Calculated properties

At the r²SCAN+U level, Rb3KFe2O8 (P-3m1) shows a m* of holes parallel to the (001) plane of 11 mₑ and a mh* (∥ c) of 40 mₑ.
According to r2SCAN, Y2CuAgGa2 intermetallic (#156) has an imaginary dielectric function ε2 (interband only) at 0.5 eV of 52, an imaginary dielectric function ε2 (interband only) at 0.75 eV of 60, an imaginary dielectric function ε2 (interband only) at 1 eV of 35, an imaginary dielectric function ε2 (interband only) at 1.25 eV of 21, an imaginary dielectric function ε2 (interband only) at 1.5 eV of 17 and an imaginary dielectric function ε2 (interband only) at 2 eV of 14.
At the r2SCAN level, SmPdAs (P63mc) shows a plasma frequency of 1.59 eV, a r.m.s. Fermi speed of 2.86 ×10⁵ m/s, a ρλ of 74.4 ×10⁻¹⁶ Ω m², a smallest principal plasma frequency of 1.10 eV, a maximum plasma frequency of 1.78 eV and a product of resistivity and electron mean free path along the most favourable axis of 62.0 ×10⁻¹⁶ Ω m².
According to r2SCAN, NiRh2Cu6 intermetallic (#2) has a single-crystal elastic constant C11 of 304 GPa, a single-crystal elastic constant C12 of 112 GPa, a single-crystal elastic constant C13 of 145 GPa, a single-crystal elastic constant C22 of 330 GPa, a single-crystal elastic constant C23 of 132 GPa and a single-crystal elastic constant C33 of 292 GPa.
According to r2SCAN, IrSi3P2 (#1) has a V/N of 16.7 Å^3/atom.
At the r²SCAN+rVV10 level, CsCrSe3 (cesium chromium selenide) (#2) shows a mean atoms-in-molecules (AIM) basin volume for Cs of 37.5 Å3, a mean atoms-in-molecules (AIM) basin volume for Cr of 11.1 Å3 and a mean atoms-in-molecules (AIM) basin volume for Se of 34.0 Å3.
At the r2SCAN level, TiBi (P63/mmc) shows an unscreened free-electron (Drude) plasma energy of 1.60 eV, an energy of the lowest plasmon mode of 16.62 eV, an opaque-surface solar absorptance α_sol of 51 %, a visible light transmittance of a 10 nm film of 25 % and a mean ε2 over 800–2500 nm (interband only, no Drude term) of 26.
According to r2SCAN, Hf2Mn3Ge (hafnium manganese germanide) (#194) has a mean atoms-in-molecules (AIM) basin volume for Hf of 15.8 Å3, a mean atoms-in-molecules (AIM) basin volume for Mn of 15.1 Å3 and a mean atoms-in-molecules (AIM) basin volume for Ge of 19.4 Å3.
According to r²SCAN+rVV10, K2NaInBr6 (potassium sodium indium bromide) (#14) has a splitting of the top two valence bands of 0.00 eV.
According to r2SCAN, Sr3Y3ScS8 (strontium yttrium scandium sulfide) (#166) has a number of electrons in occupied 4d states per Y atom of 1.9, a number of electrons in occupied 3d states per Sc atom of 1.6, a number of electrons in occupied 3p states per S atom of 5.0 and a centre of gravity of the occupied S 3p states with respect to the Fermi energy of -4.57 eV.
According to r²SCAN+rVV10, C12H16N2O (P-1) has a mean atoms-in-molecules (AIM) basin volume for C of 10.3 Å3, a mean atoms-in-molecules (AIM) basin volume for H of 6.5 Å3, a mean atoms-in-molecules (AIM) basin volume for O of 15.7 Å3 and a mean atoms-in-molecules (AIM) basin volume for N of 10.9 Å3.
According to r²SCAN+rVV10, K10O3I4 (#139) has a ΔE_hull of 0.0 meV per atom, a cohesive energy of the solid of 2.86 eV/atom, a theoretical density of 2.99 g/cc and a ΔHf (incl. SOC) of -1.469 eV/atom.
According to r²SCAN+rVV10, Cs2MgInSb2 (Ibam) has a computed electronic band gap Eg with SOC included of 0.00 eV.
According to r2SCAN, La4CuIn intermetallic (#15) has a hyperbolic window width of 0.00 eV and a mean ε2 over 800–2500 nm (interband only, no Drude term) of 54.
At the r²SCAN+rVV10 level, Tl2CS3 (#15) shows a Pugh's ratio B/G of 2.46, a P-wave velocity VP of 2.28 km/s, a transverse sound velocity of 1.17 km/s, an average sound velocity of 1.31 km/s, a θD of 136 K and a minimum lattice thermal conductivity of 0.31 W/m-K.
At the r2SCAN level, Ba12Ag2Au5 (C2/m) shows a zz component of the Ag electric-field-gradient tensor in its principal axis system of -9.16 ×10²¹ V/m² and a quadrupole asymmetry parameter for silver of 0.18.